DFT results

r2SCAN ΔSCF on r2SCAN+rVV10 geometries predicts that a surface O atom (bonded to 3 La, and to Al of the adsorbate; 0.7 Å below the adsorbate-free surface's top heavy atom) beside the adsorbed product of the step O-H* + AlEt3 → O-AlEt2* + C2H6 on hydroxylated hexagonal La2O3(0001) surface at a coverage of 10.0 OH nm⁻² (areal coverage of 0.83 per square nanometer) (remark: its lab check passed, but had no case like this; one of several forms of this termination; the surface is metastable, as it has a lower form; the substrate's O line converged slowly; the product may have lower forms; a little less sure, as it converged slowly) has an O 1s chemical shift referenced to the substrate's own O 1s line of 0.66 eV and a final-state contribution to the O 1s core-level shift relative to the substrate peak of 0.54 eV.

HSE gives Mg adatom on a freestanding 2H-MoSe2 monolayer (remark: such sites, shapes and spins missed their lab check) a Mg atom height h relative to the outer atomic plane of the sheet at charge +1 of 1.93 Å, an atomic charge of Mg by Bader partitioning, total charge +1 of 1.07 e, a total spin magnetization for charge state 0 of 0.0 Bohr magnetons, a Mg–Se bond length to the nearest neighbor (q = 0) of 3.16 Å, a Mg atom height h relative to the outer atomic plane of the sheet at charge 0 of 2.53 Å and an atomic charge of Mg by Bader partitioning, total charge 0 of 0.43 e.

RPBE//r2SCAN+rVV10 predicts that the etch step *TiF3 + HF(g) → *TiF3-F + H (on 1 O), where F is shared with Ti, Sr and Sr (HF splitting its H-F bond; once the site has reacted with 3 HF) on tetragonal SrTiO3(001) (clean, TiO2-terminated) (surface unit cell of 1.21 nm²) (remark: not checked against measurements; other bonds change too; the product isn't quite the equation's) has a ΔE from the separated reactants to the product of -1.01 eV.

r2SCAN-D4//ωB97X-D3(BJ) gives the protonolysis reaction SiCl3NH2(g) + NH3(g) → SiCl2(NH2)2(g) + HCl(g) (remark: the same calculation in ωB97M-V missed its lab check on activation energies) an enthalpy of activation at 298 K (singlet pathway, from separated reactants) of 24.4 kJ mol⁻¹.